LaHg2 (P6/mmm)
functional: DFT (r2SCAN)
remark: metallic, and in good metals electrons carry most of the heat
bulk over shear modulus: 2.33
longitudinal sound speed: 2.83 km/s
transverse sound speed: 1.48 km/s
mean sound speed: 1.65 km/s
Debye temperature: 165 K
minimum lattice thermal conductivity: 0.36 W/(m K)

Zn2BrCl3 (Pmm2)
functional: r²SCAN+rVV10
bulk over shear modulus: 1.97
longitudinal sound speed: 3.14 km/s
transverse sound speed: 1.73 km/s
mean sound speed: 1.92 km/s
Debye temperature: 197 K
minimum lattice thermal conductivity: 0.43 W/(m K)

CaIr2GaGe (P4/nmm)
functional: DFT (r2SCAN)
remark: metallic, and in good metals electrons carry most of the heat
bulk over shear modulus: 3.04
longitudinal sound speed: 4.47 km/s
transverse sound speed: 2.14 km/s
mean sound speed: 2.40 km/s
Debye temperature: 273 K
minimum lattice thermal conductivity: 0.71 W/(m K)

barium hexafluoroplumbate (BaPbF6) (R-3)
functional: DFT (r2SCAN)
bulk over shear modulus: 1.78
longitudinal sound speed: 3.43 km/s
transverse sound speed: 1.94 km/s
mean sound speed: 2.16 km/s
Debye temperature: 260 K
minimum lattice thermal conductivity: 0.67 W/(m K)

intermetallic CrNi2Pt (P4/mmm)
functional: DFT (r2SCAN)
remark: metallic, and in good metals electrons carry most of the heat
bulk over shear modulus: 1.80
longitudinal sound speed: 5.34 km/s
transverse sound speed: 3.02 km/s
mean sound speed: 3.36 km/s
Debye temperature: 432 K
minimum lattice thermal conductivity: 1.2 W/(m K)

calcium lanthanum sulfide (CaLa2S4) (I-42d)
functional: DFT (r2SCAN)
bulk over shear modulus: 1.89
longitudinal sound speed: 5.05 km/s
transverse sound speed: 2.81 km/s
mean sound speed: 3.13 km/s
Debye temperature: 325 K
minimum lattice thermal conductivity: 0.72 W/(m K)

CaPd6Sb (calcium palladium antimonide) (P4/mmm)
functional: DFT (r2SCAN)
remark: metallic, and in good metals electrons carry most of the heat
bulk over shear modulus: 2.94
longitudinal sound speed: 4.35 km/s
transverse sound speed: 2.11 km/s
mean sound speed: 2.37 km/s
Debye temperature: 276 K
minimum lattice thermal conductivity: 0.73 W/(m K)

CeS2Br2 (C2/m)
functional: r²SCAN+rVV10
bulk over shear modulus: 2.03
longitudinal sound speed: 2.51 km/s
transverse sound speed: 1.37 km/s
mean sound speed: 1.53 km/s
Debye temperature: 147 K
minimum lattice thermal conductivity: 0.30 W/(m K)